Computed values

r2SCAN+rVV10 predicts that a free-standing wurtzite (P6_3mc) GaN(0001) slab with 2 cation layers ((2×2) surface cell, OH⁻ on the positive face and H⁺ on the negative face, 3 of each added per 35 Å²) (remark: not checked against measurements) has an average bond distance in metal layer 1 counting from the positively polarised surface of 1.942 Å and an average bond distance in metal layer 2 counting from the positively polarised surface of 1.940 Å.

r2SCAN+rVV10 gives a substrate-free (010) film of beta-Ga2O3 (C2/m) made up of 7 cationic layers (indices based on a 12.2 × 3.0 × 5.8 Å unit cell, bare surfaces) (remark: not checked against measurements; it may have no barrier to the lower form; only metastable) a mean metal–ligand bond distance ⟨d⟩ in metal layer 1 numbered from the termination with the higher vacuum level of 1.851 Å, a mean metal–ligand bond distance ⟨d⟩ in metal layer 2 numbered from the termination with the higher vacuum level of 1.901 Å, a mean metal–ligand bond distance ⟨d⟩ in metal layer 3 numbered from the termination with the higher vacuum level of 1.928 Å, a mean metal–ligand bond distance ⟨d⟩ in metal layer 4 numbered from the termination with the higher vacuum level of 1.931 Å, a mean metal–ligand bond distance ⟨d⟩ in metal layer 5 numbered from the termination with the higher vacuum level of 1.930 Å and a mean metal–ligand bond distance ⟨d⟩ in metal layer 6 numbered from the termination with the higher vacuum level of 1.936 Å.

r2SCAN+rVV10 predicts that a freestanding (001) film of orthorhombic TiO2 (brookite, space group Pbca) with a thickness of 6 cation layers (1 adsorbed H2O per face per 50 Å² surface unit cell, indices based on a 9.2 × 5.4 × 5.1 Å unit cell) (remark: not checked against measurements) has an avg. bond length (cation layer no. 1 from the surface, top/bottom avg.) of 1.887 Å, an avg. bond length (cation layer no. 2 from the surface, top/bottom avg.) of 1.938 Å and an avg. bond length (cation layer no. 3 from the surface, top/bottom avg.) of 1.942 Å.

r2SCAN+rVV10 predicts that a free-standing (001) film of 6 cation layers cut from monoclinic (P21/c) HfO2 (with 1 NH3 taken up on each face per 26 Å² cell) (remark: not checked against measurements; sensitive to the arrangement of H) has a mean metal–ligand bond distance ⟨d⟩ in metal layer 1 numbered from the termination with the higher vacuum level of 2.122 Å, a mean metal–ligand bond distance ⟨d⟩ in metal layer 2 numbered from the termination with the higher vacuum level of 2.123 Å, a mean metal–ligand bond distance ⟨d⟩ in metal layer 3 numbered from the termination with the higher vacuum level of 2.125 Å, a mean metal–ligand bond distance ⟨d⟩ in metal layer 4 numbered from the termination with the higher vacuum level of 2.125 Å, a mean metal–ligand bond distance ⟨d⟩ in metal layer 5 numbered from the termination with the higher vacuum level of 2.124 Å and a mean metal–ligand bond distance ⟨d⟩ in metal layer 6 numbered from the termination with the higher vacuum level of 2.120 Å.

r2SCAN+rVV10 gives a free-standing (-111) film of 3 cation layers cut from monoclinic (P21/c) ZrO2 (bare) (remark: not checked against measurements) an avg. bond length (cation layer no. 1 from the surface, top/bottom avg.) of 2.122 Å and an avg. bond length (cation layer no. 2 from the surface, top/bottom avg.) of 2.144 Å.

r2SCAN+rVV10 predicts that a free-standing (101) film of 5 cation layers cut from tetragonal (P42/nmc) Hf0.5Zr0.5O2 (indexed on a 3.6 × 3.6 × 5.2 Å cell, Hf and Zr in alternate planes, with 4 × (O replaced by NH) on each face per 45 Å² cell) (remark: not checked against measurements; sensitive to the arrangement of H) has a mean metal–ligand bond distance ⟨d⟩ in metal layer 1 numbered from the termination with the higher vacuum level of 2.216 Å, a mean metal–ligand bond distance ⟨d⟩ in metal layer 2 numbered from the termination with the higher vacuum level of 2.160 Å, a mean metal–ligand bond distance ⟨d⟩ in metal layer 3 numbered from the termination with the higher vacuum level of 2.147 Å, a mean metal–ligand bond distance ⟨d⟩ in metal layer 4 numbered from the termination with the higher vacuum level of 2.146 Å and a mean metal–ligand bond distance ⟨d⟩ in metal layer 5 numbered from the termination with the higher vacuum level of 2.138 Å.

r2SCAN+rVV10 predicts that a free-standing wurtzite (P6_3mc) AlN(11-20) slab with 10 cation layers (H2O uptake: 4 per 27 Å² per face) (remark: not checked against measurements) has an avg. bond length (cation layer no. 1 from the surface, top/bottom avg.) of 1.812 Å, an avg. bond length (cation layer no. 2 from the surface, top/bottom avg.) of 1.872 Å, an avg. bond length (cation layer no. 3 from the surface, top/bottom avg.) of 1.892 Å, an avg. bond length (cation layer no. 4 from the surface, top/bottom avg.) of 1.887 Å and an avg. bond length (cation layer no. 5 from the surface, top/bottom avg.) of 1.888 Å.

r2SCAN+rVV10 predicts that an isolated Al2O3(100) slab of 8 cation layers built from the θ phase (C2/m) (indices based on a 11.8 × 2.9 × 5.6 Å unit cell, bare surfaces) (remark: not checked against measurements) has an avg. bond length (cation layer no. 1 from the surface, top/bottom avg.) of 1.839 Å, an avg. bond length (cation layer no. 2 from the surface, top/bottom avg.) of 1.848 Å, an avg. bond length (cation layer no. 3 from the surface, top/bottom avg.) of 1.850 Å and an avg. bond length (cation layer no. 4 from the surface, top/bottom avg.) of 1.849 Å.